Relaxed structures from a DFT study of Ni on Zn's site in MgZnO2 (Pmc21)

They can include metastable forms and reference structures, such as a clean host or a free molecule. Learned potentials proposed many of the starting structures, and made any amorphous part.

A periodic cell (Mg16NiO32Zn15, atomic moments summing to 1.9 μB), relaxed in r2SCAN:
64
Lattice="-6.5291 5.614 5.1527 -6.5291 5.614 -5.1527 -6.5291 -5.614 5.1527" pbc="T T T"
Mg -9.797 4.656 -2.572
Mg -6.524 4.652 -2.584
O -4.899 3.745 -1.986
O -8.161 3.754 -1.991
O -9.793 6.532 -1.976
Mg -13.053 0.956 0.018
Mg -9.8 0.955 0.017
Mg -6.534 0.955 -0.002
Mg -3.264 0.956 -0.001
Zn -11.428 3.736 0.007
Zn -8.162 3.746 -0.001
Zn -4.899 3.744 0.003
Mg -9.794 6.571 -0.005
Zn -11.429 9.358 -0.004
O -11.426 1.86 0.634
O -8.164 1.863 0.588
O -4.899 1.858 0.583
O -13.061 4.698 0.594
O -9.795 4.698 0.595
O -6.531 4.696 0.608
O -11.428 7.474 0.583
O -13.061 10.304 0.598
Mg -9.8 -0.971 2.565
Mg -6.531 -0.958 2.581
Zn -14.688 1.867 2.575
Ni -11.419 1.908 2.62
Zn -8.165 1.864 2.575
Zn -4.898 1.866 2.572
Mg -16.326 4.658 2.584
Mg -13.074 4.679 2.564
Mg -9.787 4.678 2.565
Mg -6.533 4.658 2.583
Zn -14.7 7.485 2.577
Zn -11.428 7.481 2.575
O -8.164 -1.865 3.162
O -4.899 -1.872 3.167
O -13.044 0.91 3.16
O -9.804 0.896 3.162
O -6.531 0.917 3.176
O -8.171 3.749 3.162
O -4.9 3.748 3.161
O -14.689 3.75 3.163
O -11.432 3.813 3.158
O -16.33 6.534 3.19
O -13.066 6.544 3.178
O -9.79 6.543 3.178
Mg -13.061 0.947 5.139
Mg -9.792 0.943 5.141
Mg -6.532 0.957 5.147
Zn -8.165 -1.869 5.151
Zn -14.687 3.745 5.154
Zn -8.168 3.745 5.154
Zn -11.428 3.756 5.15
O -8.162 -3.752 5.74
O -14.687 1.857 5.734
O -11.426 1.861 5.718
O -8.168 1.858 5.735
O -16.324 4.688 5.748
O -9.796 -0.92 5.762
O -13.06 4.697 5.761
O -9.796 4.697 5.759
Zn -14.684 1.868 7.728
Zn -11.428 1.863 7.718
O -13.054 0.918 8.343

A periodic cell (Mg16NiO32Zn15, charge +2), relaxed in r2SCAN with forces of up to 0.13 eV/Å left:
64
Lattice="-6.5291 5.614 5.1527 -6.5291 5.614 -5.1527 -6.5291 -5.614 5.1527" pbc="T T T"
Mg -6.498 4.598 -2.598
O -4.899 3.714 -1.971
O -8.152 3.766 -1.996
O -9.761 6.529 -1.985
Mg -13.067 0.946 0.036
Mg -9.784 0.942 0.035
Mg -6.533 0.967 -0.005
Mg -3.264 0.967 -0.004
Zn -8.156 3.745 -0.008
Zn -4.9 3.728 0.012
Zn -11.432 3.816 -0.001
Mg -9.787 6.579 -0.002
Zn -11.43 9.343 -0.013
O -8.174 1.866 0.605
O -4.898 1.851 0.601
O -13.071 4.699 0.589
O -9.79 4.696 0.592
O -6.532 4.699 0.6
O -11.427 7.466 0.579
O -13.055 10.304 0.597
O -11.423 1.917 0.844
Mg -13.107 4.707 2.547
Mg -9.761 4.701 2.549
Mg -9.822 -1.032 2.552
Mg -6.534 -0.967 2.566
Mg -3.263 -0.967 2.566
Zn -14.697 1.882 2.566
Zn -8.156 1.878 2.564
Zn -4.897 1.864 2.576
Mg -16.331 4.654 2.589
Mg -6.53 4.653 2.587
Zn -14.71 7.493 2.575
Zn -11.429 7.463 2.568
Ni -11.408 1.934 2.669
O -12.9 0.935 3.105
O -9.939 0.906 3.103
O -11.443 3.75 3.078
O -8.169 -1.858 3.157
O -4.899 -1.875 3.187
O -6.562 0.915 3.168
O -14.68 3.737 3.165
O -8.183 3.735 3.164
O -4.902 3.736 3.16
O -16.345 6.542 3.213
O -13.08 6.548 3.173
O -9.779 6.544 3.174
Zn -8.173 -1.871 5.145
Mg -13.045 0.943 5.172
Mg -9.805 0.936 5.171
Mg -6.539 0.968 5.15
Zn -14.696 3.744 5.153
Zn -8.159 3.745 5.154
Zn -11.43 3.771 5.15
O -14.668 1.855 5.724
O -11.423 1.88 5.697
O -8.188 1.857 5.725
O -16.331 4.685 5.748
O -13.049 4.689 5.731
O -9.809 4.687 5.729
O -8.151 -3.75 5.758
O -9.797 -0.919 5.757
Zn -14.673 1.871 7.727
Zn -11.427 1.866 7.707
O -13.037 0.926 8.367

A periodic cell (Mg16NiO32Zn15, charge +2, atomic moments summing to 1.9 μB), relaxed in r2SCAN:
64
Lattice="-6.5291 5.614 5.1527 -6.5291 5.614 -5.1527 -6.5291 -5.614 5.1527" pbc="T T T"
Mg -6.521 4.643 -2.582
O -4.898 3.749 -1.98
O -8.155 3.755 -1.992
O -9.781 6.523 -1.976
Mg -9.784 0.957 0.004
Mg -6.527 0.963 0
Mg -3.269 0.963 0
Zn -8.161 3.747 -0.006
Zn -4.899 3.741 0.008
Zn -11.428 3.771 -0.006
Mg -13.059 6.57 0.005
Mg -9.796 6.57 0.004
Zn -11.428 9.354 -0.01
O -8.164 1.867 0.591
O -4.898 1.865 0.597
O -13.059 4.686 0.605
O -9.797 4.686 0.605
O -6.533 4.707 0.587
O -11.427 7.48 0.589
O -13.054 10.317 0.603
O -11.428 1.873 0.69
Mg -9.805 -0.971 2.571
Mg -6.531 -0.966 2.569
Mg -3.266 -0.966 2.57
Zn -14.72 1.887 2.564
Ni -11.427 1.858 2.582
Zn -8.135 1.887 2.564
Zn -4.898 1.864 2.582
Mg -13.074 4.649 2.574
Mg -9.78 4.649 2.575
Mg -6.528 4.659 2.573
Zn -14.686 7.483 2.578
Zn -11.427 7.486 2.573
O -12.984 0.971 3.141
O -9.87 0.972 3.141
O -11.428 3.652 3.138
O -8.17 -1.859 3.16
O -4.899 -1.876 3.176
O -6.545 0.909 3.177
O -14.695 3.747 3.169
O -8.159 3.747 3.169
O -4.899 3.747 3.16
O -16.327 6.541 3.185
O -13.052 6.522 3.174
O -9.802 6.522 3.173
Zn -8.166 -1.867 5.146
Mg -6.542 -4.657 5.157
Mg -13.058 0.969 5.167
Mg -9.797 0.969 5.167
Zn -14.703 3.746 5.156
Zn -11.428 3.742 5.173
Zn -8.154 3.746 5.156
O -8.162 -3.747 5.744
O -9.794 -0.907 5.74
O -14.691 1.866 5.74
O -11.427 1.868 5.737
O -8.164 1.866 5.74
O -13.054 4.69 5.737
O -9.802 4.69 5.737
O -16.331 4.703 5.756
Mg -9.798 -0.955 7.726
Zn -14.697 1.869 7.73
Zn -11.427 1.864 7.723
O -13.056 0.927 8.338

A periodic cell (Mg16NiO32Zn15, charge +4), relaxed in r2SCAN with forces of up to 0.15 eV/Å left:
64
Lattice="-6.5291 5.614 5.1527 -6.5291 5.614 -5.1527 -6.5291 -5.614 5.1527" pbc="T T T"
Mg -9.796 4.642 -2.569
Mg -6.528 4.632 -2.574
O -8.156 3.753 -1.976
O -4.896 3.764 -1.968
O -9.797 6.522 -1.956
Mg -9.747 0.946 0.029
Mg -6.511 0.96 0.003
Mg -3.28 0.959 0.003
Zn -8.158 3.749 0.001
Zn -4.896 3.743 0.014
Zn -11.425 3.766 -0.001
Mg -13.046 6.556 0.036
Mg -9.804 6.555 0.037
Zn -11.425 9.357 -0.005
O -8.138 1.879 0.606
O -4.895 1.88 0.614
O -13.045 4.654 0.629
O -9.806 4.653 0.629
O -6.531 4.716 0.577
O -11.425 7.492 0.608
O -13.052 10.31 0.618
O -11.426 1.839 0.817
Mg -9.794 -0.981 2.578
Mg -6.525 -0.971 2.584
Ni -11.425 1.79 2.635
Zn -14.801 1.927 2.557
Zn -8.048 1.927 2.556
Zn -4.895 1.875 2.586
Mg -13.084 4.63 2.597
Mg -9.765 4.63 2.596
Mg -6.514 4.679 2.579
Zn -14.677 7.484 2.59
Zn -11.425 7.494 2.58
O -13.026 1.071 3.096
O -9.822 1.074 3.095
O -8.165 -1.861 3.176
O -4.896 -1.89 3.208
O -6.521 0.91 3.196
O -11.424 3.527 3.188
O -4.895 3.746 3.173
O -14.713 3.751 3.193
O -8.136 3.752 3.193
O -13.04 6.512 3.173
O -9.81 6.511 3.173
O -16.323 6.562 3.211
Mg -6.576 -4.669 5.18
Zn -8.164 -1.864 5.153
Mg -13.069 0.987 5.201
Mg -9.781 0.988 5.201
Zn -14.711 3.743 5.169
Zn -11.425 3.736 5.228
Zn -8.14 3.742 5.168
O -9.79 -0.897 5.73
O -11.425 1.865 5.749
O -13.048 4.675 5.737
O -9.802 4.674 5.736
O -8.183 -3.734 5.759
O -14.701 1.871 5.759
O -8.149 1.871 5.759
O -16.329 4.696 5.771
Mg -9.805 -0.934 7.732
Zn -14.703 1.87 7.742
Zn -11.425 1.862 7.733
O -13.055 0.947 8.362

A periodic cell (Mg16NiO32Zn15, charge +4, atomic moments summing to 3.7 μB), relaxed in r2SCAN:
64
Lattice="-6.5291 5.614 5.1527 -6.5291 5.614 -5.1527 -6.5291 -5.614 5.1527" pbc="T T T"
Mg -6.52 4.651 -2.579
O -8.153 3.745 -1.986
O -4.899 3.725 -1.98
O -9.784 6.542 -1.988
Mg -13.067 0.958 0.016
Mg -9.789 0.958 0.015
Mg -6.53 0.961 0.008
Mg -3.267 0.96 0.007
Zn -8.161 3.747 -0.011
Zn -4.899 3.747 -0.005
Zn -11.428 3.761 0
Mg -9.79 6.57 0.003
Zn -11.429 9.357 -0.015
O -8.163 1.878 0.592
O -4.898 1.884 0.6
O -13.061 4.68 0.598
O -9.795 4.679 0.597
O -6.531 4.694 0.579
O -11.427 7.493 0.593
O -13.058 10.296 0.591
O -11.428 1.871 0.7
Mg -9.806 -0.964 2.573
Mg -6.531 -0.963 2.577
Mg -3.266 -0.964 2.576
Zn -14.713 1.893 2.557
Ni -11.427 1.868 2.581
Zn -8.141 1.892 2.558
Zn -4.898 1.869 2.573
Mg -13.068 4.638 2.579
Mg -9.786 4.638 2.578
Mg -6.531 4.659 2.576
Zn -14.688 7.486 2.576
Zn -11.427 7.478 2.562
O -12.978 0.975 3.137
O -9.875 0.975 3.137
O -11.427 3.649 3.146
O -8.173 -1.869 3.166
O -4.899 -1.88 3.188
O -6.539 0.928 3.166
O -14.697 3.742 3.176
O -8.158 3.742 3.176
O -4.898 3.738 3.167
O -13.05 6.532 3.166
O -9.803 6.532 3.165
O -16.326 6.55 3.181
Zn -8.165 -1.867 5.141
Mg -13.052 0.971 5.162
Mg -9.803 0.971 5.163
Mg -6.536 0.957 5.157
Zn -14.694 3.739 5.151
Zn -11.429 3.738 5.172
Zn -8.162 3.739 5.151
O -8.163 -3.736 5.743
O -9.796 -0.92 5.731
O -16.328 4.681 5.742
O -13.055 4.682 5.736
O -9.802 4.681 5.736
O -14.687 1.873 5.752
O -11.428 1.876 5.76
O -8.168 1.873 5.752
Mg -9.795 -0.955 7.728
Zn -14.695 1.871 7.728
Zn -11.427 1.872 7.732
O -13.057 0.936 8.335

A periodic cell (Mg16NiO32Zn15, charge -2), relaxed in r2SCAN with forces of up to 0.12 eV/Å left:
64
Lattice="-6.5291 5.614 5.1527 -6.5291 5.614 -5.1527 -6.5291 -5.614 5.1527" pbc="T T T"
Mg -6.542 4.649 -2.577
O -8.189 3.733 -2.003
O -4.925 3.677 -2.015
O -9.854 6.561 -2.006
Mg -6.523 0.912 -0.031
Mg -3.277 0.933 -0.035
Zn -8.156 3.741 -0.012
Zn -4.897 3.751 -0.027
Mg -9.798 6.589 -0.044
Zn -11.453 9.361 -0.029
Mg -13.05 0.965 0.106
Mg -9.804 0.958 0.062
Zn -11.422 3.736 0.067
O -11.417 1.877 0.492
O -8.126 1.851 0.55
O -4.905 1.856 0.538
O -13.107 4.728 0.532
O -11.453 7.464 0.544
O -9.764 4.739 0.561
O -6.517 4.699 0.584
O -13.072 10.277 0.607
Mg -9.82 -1.068 2.514
Zn -4.945 1.878 2.531
Mg -9.753 4.627 2.537
Mg -13.133 4.671 2.492
Zn -11.45 7.413 2.539
Mg -6.541 -0.945 2.554
Mg -3.28 -0.937 2.576
Zn -14.686 1.858 2.562
Zn -8.28 1.942 2.56
Mg -6.472 4.724 2.551
Zn -14.726 7.479 2.564
Ni -10.757 2.237 2.959
O -8.16 -1.904 3.119
O -6.582 0.95 3.117
O -14.725 3.755 3.136
O -4.889 3.754 3.137
O -11.494 3.957 3.077
O -9.792 6.521 3.145
O -4.91 -1.803 3.192
O -9.721 0.695 3.179
O -13.215 0.834 3.187
O -8.055 3.841 3.152
O -16.311 6.516 3.221
O -13.095 6.524 3.152
Zn -11.372 3.622 5.048
Zn -8.19 -1.869 5.105
Mg -13.047 0.965 5.09
Mg -9.855 0.984 5.12
Mg -6.571 0.972 5.083
Zn -14.655 3.731 5.121
Zn -8.198 3.736 5.117
O -8.206 -3.74 5.714
O -14.696 1.856 5.728
O -8.186 1.853 5.733
O -16.318 4.648 5.707
O -13.021 4.656 5.73
O -9.807 -0.913 5.752
O -9.808 4.699 5.761
O -11.477 1.808 5.9
Mg -9.804 -0.936 7.72
Zn -14.661 1.823 7.715
Zn -11.437 1.898 7.868
O -13.074 0.92 8.414

A periodic cell (Mg16NiO32Zn15, charge -1, atomic moments summing to 1.1 μB), relaxed in r2SCAN:
64
Lattice="-6.5291 5.614 5.1527 -6.5291 5.614 -5.1527 -6.5291 -5.614 5.1527" pbc="T T T"
Mg -6.529 4.667 -2.578
O -8.174 3.745 -2.006
O -4.913 3.707 -1.996
O -9.829 6.546 -1.994
Mg -6.528 0.938 -0.028
Mg -3.273 0.941 -0.024
Mg -9.803 0.972 0.007
Zn -4.907 3.747 -0.006
Zn -11.427 3.753 -0.004
Zn -8.156 3.757 -0.015
Mg -9.789 6.589 -0.028
Zn -11.438 9.361 -0.01
Mg -13.052 0.97 0.075
O -8.141 1.863 0.542
O -11.422 1.895 0.554
O -4.904 1.854 0.557
O -13.081 4.713 0.56
O -9.786 4.725 0.561
O -6.526 4.713 0.607
O -11.436 7.473 0.568
O -13.062 10.297 0.601
Zn -8.222 1.903 2.543
Zn -4.92 1.869 2.55
Ni -10.968 2.023 2.512
Mg -13.094 4.642 2.531
Mg -9.798 4.627 2.536
Mg -9.809 -1.016 2.556
Mg -6.551 -0.942 2.574
Mg -3.273 -0.943 2.568
Zn -14.675 1.859 2.571
Mg -6.521 4.687 2.58
Zn -11.441 7.442 2.561
Zn -14.702 7.483 2.578
O -8.164 -1.895 3.145
O -4.91 -1.842 3.148
O -6.558 0.942 3.149
O -11.467 3.84 3.145
O -9.698 0.774 3.244
O -13.144 0.875 3.163
O -4.91 3.747 3.157
O -14.717 3.755 3.158
O -8.139 3.784 3.17
O -16.337 6.534 3.178
O -13.08 6.513 3.155
O -9.795 6.512 3.155
Zn -8.179 -1.874 5.133
Mg -13.048 0.968 5.082
Mg -6.549 0.97 5.118
Zn -14.688 3.746 5.142
Zn -11.446 3.732 5.107
Mg -9.802 0.93 5.176
Zn -8.171 3.749 5.151
O -8.192 -3.748 5.722
O -14.683 1.865 5.737
O -11.428 1.863 5.749
O -8.174 1.863 5.742
O -16.33 4.693 5.738
O -9.811 4.689 5.748
O -9.805 -0.939 5.78
O -13.067 4.695 5.756
Mg -9.812 -0.955 7.744
Zn -14.675 1.835 7.727
Zn -11.446 1.882 7.737
O -13.051 0.923 8.382

A periodic cell (Mg16NiO32Zn15, charge +1, atomic moments summing to 2.8 μB), relaxed in r2SCAN with forces of up to 0.13 eV/Å left:
64
Lattice="-6.5291 5.614 5.1527 -6.5291 5.614 -5.1527 -6.5291 -5.614 5.1527" pbc="T T T"
Mg -6.521 4.643 -2.585
O -8.155 3.76 -1.995
O -4.899 3.755 -1.983
O -9.781 6.519 -1.972
Mg -9.784 0.955 0.001
Mg -6.527 0.961 -0.003
Mg -3.269 0.961 -0.003
Zn -8.16 3.749 -0.005
Zn -4.899 3.743 0.008
Zn -11.428 3.771 -0.006
Mg -13.059 6.569 0.007
Mg -9.796 6.569 0.006
Zn -11.428 9.356 -0.008
O -8.165 1.863 0.59
O -4.898 1.861 0.595
O -13.057 4.69 0.607
O -9.799 4.69 0.607
O -6.534 4.711 0.592
O -11.427 7.476 0.584
O -13.055 10.322 0.606
O -11.428 1.867 0.69
Mg -9.805 -0.971 2.568
Mg -6.531 -0.966 2.568
Mg -3.265 -0.966 2.568
Zn -14.72 1.886 2.566
Ni -11.427 1.859 2.585
Zn -8.135 1.886 2.565
Zn -4.898 1.863 2.582
Mg -13.075 4.652 2.571
Mg -9.78 4.652 2.572
Mg -6.528 4.662 2.572
Zn -14.685 7.481 2.577
Zn -11.427 7.484 2.573
O -12.989 0.967 3.145
O -9.866 0.968 3.145
O -11.428 3.656 3.136
O -8.17 -1.854 3.157
O -4.899 -1.871 3.172
O -6.545 0.905 3.181
O -14.695 3.75 3.166
O -8.16 3.75 3.166
O -4.898 3.75 3.156
O -16.327 6.537 3.188
O -13.053 6.516 3.177
O -9.802 6.516 3.177
Zn -8.167 -1.865 5.147
Mg -6.542 -4.66 5.154
Mg -13.059 0.966 5.169
Mg -9.796 0.966 5.169
Zn -14.702 3.749 5.158
Zn -11.428 3.746 5.175
Zn -8.154 3.749 5.158
O -8.162 -3.751 5.743
O -9.793 -0.903 5.745
O -14.691 1.862 5.735
O -11.427 1.864 5.732
O -8.164 1.861 5.735
O -13.053 4.695 5.74
O -9.802 4.695 5.741
O -16.33 4.708 5.759
Mg -9.798 -0.952 7.725
Zn -14.699 1.867 7.73
Zn -11.427 1.862 7.722
O -13.057 0.923 8.341

A periodic cell (Mg16NiO32Zn15, charge -1, atomic moments summing to 1.2 μB), relaxed in r2SCAN with forces of up to 0.14 eV/Å left:
64
Lattice="-6.5291 5.614 5.1527 -6.5291 5.614 -5.1527 -6.5291 -5.614 5.1527" pbc="T T T"
Mg -6.547 4.635 -2.593
O -8.172 3.736 -1.998
O -4.897 3.76 -1.998
O -9.812 6.534 -1.977
Mg -3.269 0.95 -0.02
Mg -13.053 0.967 0.027
Mg -9.809 0.974 0.043
Mg -6.528 0.953 -0.019
Zn -11.423 3.718 0.022
Zn -8.16 3.75 -0.008
Zn -4.895 3.755 -0.004
Mg -9.796 6.575 -0.008
Zn -11.422 9.368 -0.013
O -11.437 1.865 0.592
O -8.146 1.868 0.575
O -4.897 1.865 0.568
O -13.061 4.706 0.596
O -9.785 4.708 0.588
O -6.528 4.701 0.605
O -11.428 7.484 0.577
O -13.058 10.305 0.594
Mg -6.523 -0.955 2.572
Mg -3.271 -0.955 2.58
Mg -9.789 -0.943 2.57
Zn -14.722 1.88 2.554
Zn -8.151 1.874 2.566
Zn -4.903 1.866 2.562
Mg -13.04 4.646 2.564
Mg -9.783 4.644 2.556
Mg -6.522 4.669 2.577
Zn -14.702 7.468 2.576
Zn -11.423 7.484 2.568
Ni -11.494 1.812 2.776
O -4.888 3.753 3.147
O -8.16 -1.861 3.151
O -4.899 -1.854 3.17
O -13.167 0.864 3.18
O -9.736 0.917 3.174
O -6.52 0.917 3.176
O -14.686 3.758 3.154
O -11.403 3.781 3.161
O -8.146 3.757 3.157
O -16.314 6.524 3.212
O -13.053 6.528 3.164
O -9.796 6.524 3.163
Zn -8.158 -1.86 5.141
Mg -13.06 0.96 5.147
Mg -9.803 0.974 5.136
Mg -6.531 0.958 5.147
Zn -11.418 3.734 5.136
Zn -8.167 3.75 5.145
Zn -14.686 3.752 5.149
O -8.18 -3.744 5.722
O -9.792 -0.904 5.748
O -14.694 1.868 5.736
O -8.163 1.866 5.736
O -11.431 1.859 5.777
O -16.32 4.696 5.754
O -13.053 4.702 5.751
O -9.79 4.704 5.761
Mg -9.786 -0.941 7.724
Zn -14.686 1.863 7.729
Zn -11.425 1.864 7.772
O -13.07 0.912 8.353

A periodic cell (Mg40NiO80Zn39, atomic moments summing to 1.9 μB), relaxed in r2SCAN:
160
Lattice="13.0582 0 0 6.5291 5.614 -10.3053 6.5291 11.228 5.1527" pbc="T T T"
Mg 6.514 4.627 -7.733
Mg 9.786 4.673 -7.731
Mg 13.056 4.66 -7.732
Mg 16.321 4.655 -7.729
Ni 8.107 7.477 -7.677
Zn 11.423 7.498 -7.732
Zn 14.684 7.488 -7.731
Zn 17.94 7.482 -7.729
Mg 9.812 10.275 -7.741
Mg 13.069 10.28 -7.732
Mg 16.332 10.273 -7.729
Mg 19.598 10.275 -7.734
O 21.247 9.374 -7.156
O 6.481 6.482 -7.122
O 13.052 6.533 -7.129
O 16.311 6.529 -7.127
O 9.781 6.563 -7.147
O 11.44 9.377 -7.141
O 14.698 9.371 -7.142
O 17.967 9.364 -7.141
O 13.058 12.15 -7.125
O 16.319 12.145 -7.123
O 19.585 12.145 -7.124
O 22.852 12.147 -7.128
Zn 4.892 3.741 -5.15
Zn 8.164 3.747 -5.155
Zn 11.428 3.75 -5.155
Zn 14.692 3.749 -5.154
Mg 6.511 6.552 -5.15
Mg 9.792 6.583 -5.168
Mg 13.055 6.573 -5.157
Mg 16.317 6.57 -5.154
Zn 8.165 9.363 -5.159
Zn 11.426 9.363 -5.151
Mg 13.059 12.185 -5.152
Mg 19.586 12.188 -5.152
Mg 22.853 12.184 -5.154
Zn 21.216 14.972 -5.151
Zn 24.479 14.971 -5.153
Zn 14.688 9.361 -5.149
Zn 17.953 9.359 -5.148
Mg 16.322 12.185 -5.15
Zn 14.689 14.971 -5.149
Zn 17.95 14.975 -5.148
O 9.795 4.71 -4.563
O 8.148 7.473 -4.587
O 11.423 7.479 -4.569
O 14.686 7.478 -4.567
O 17.949 7.476 -4.566
O 19.59 10.31 -4.554
O 11.427 13.087 -4.562
O 14.691 13.089 -4.559
O 17.954 13.091 -4.56
O 21.221 13.088 -4.563
O 19.586 15.925 -4.551
O 6.528 4.685 -4.546
O 13.06 4.7 -4.55
O 16.322 4.699 -4.547
O 9.794 10.312 -4.547
O 13.058 10.313 -4.544
O 16.322 10.311 -4.547
O 13.055 15.919 -4.55
O 16.319 15.929 -4.549
O 22.85 15.925 -4.549
Zn 4.897 1.867 -2.562
Zn 8.166 1.869 -2.571
Zn 11.433 1.869 -2.565
Zn 14.694 1.87 -2.567
Mg 6.531 4.654 -2.576
Mg 9.795 4.66 -2.587
Mg 13.06 4.658 -2.576
Mg 16.322 4.659 -2.574
Zn 8.156 7.484 -2.587
Zn 11.421 7.486 -2.579
Zn 14.684 7.487 -2.578
Zn 17.95 7.488 -2.577
Mg 9.793 10.269 -2.575
Mg 13.059 10.272 -2.572
Mg 16.325 10.273 -2.574
Mg 19.59 10.274 -2.578
Zn 11.428 13.081 -2.57
Zn 14.701 13.093 -2.567
Zn 17.961 13.102 -2.568
Zn 21.227 13.096 -2.57
O 4.897 3.754 -1.99
O 8.167 3.754 -1.992
O 11.425 3.756 -1.991
O 14.691 3.753 -1.979
O 6.526 6.53 -1.982
O 9.787 6.533 -1.981
O 13.054 6.532 -1.976
O 16.319 6.535 -1.977
O 8.16 9.363 -1.989
O 11.426 9.367 -1.986
O 14.692 9.368 -1.987
O 17.959 9.369 -1.988
O 9.793 12.137 -1.966
O 13.065 12.143 -1.966
O 16.332 12.143 -1.966
O 19.591 12.146 -1.97
O 11.413 14.96 -1.986
O 14.69 14.98 -1.991
O 17.949 14.991 -1.991
O 21.216 14.98 -1.99
Mg 3.261 0.969 0.029
Mg 6.532 0.956 -0.001
Mg 9.797 0.955 -0.001
Mg 13.066 0.958 0.023
Zn 8.169 3.747 -0.001
Zn 11.43 3.748 0
Zn 14.699 3.741 0.013
Zn 4.905 3.75 0
Mg 6.531 6.574 -0.007
Mg 9.794 6.572 -0.006
Mg 13.057 6.572 -0.002
Mg 16.325 6.578 -0.004
Zn 8.167 9.36 0.006
Zn 11.428 9.36 0.007
Zn 14.696 9.36 0.005
Zn 17.964 9.362 0.004
Mg 9.796 12.185 0.006
Mg 13.062 12.185 0.007
Mg 16.33 12.185 0.006
Mg 19.592 12.188 0.002
O 1.633 1.872 0.644
O 4.906 1.868 0.585
O 8.165 1.863 0.584
O 11.427 1.864 0.589
O 3.273 4.705 0.593
O 6.538 4.702 0.6
O 9.798 4.7 0.602
O 13.062 4.699 0.6
O 8.163 7.476 0.585
O 11.425 7.476 0.586
O 14.69 7.476 0.585
O 17.959 7.479 0.585
O 9.796 10.313 0.612
O 13.061 10.31 0.605
O 16.328 10.311 0.604
O 19.593 10.316 0.61
O 11.428 13.087 0.597
O 14.696 13.092 0.589
O 17.961 13.095 0.593
O 21.223 13.094 0.594
Zn 4.896 7.486 2.576
Zn 8.159 7.485 2.575
Zn 11.42 7.483 2.577
Zn 14.687 7.482 2.576
Mg 6.532 10.277 2.585
Mg 9.793 10.278 2.587
Mg 13.057 10.269 2.578
Mg 16.323 10.27 2.576
O 8.162 9.367 3.166
O 11.425 9.365 3.166
O 14.691 9.365 3.164
O 17.956 9.368 3.163
O 9.791 12.149 3.202
O 13.062 12.142 3.179
O 16.326 12.143 3.179
O 19.594 12.149 3.199
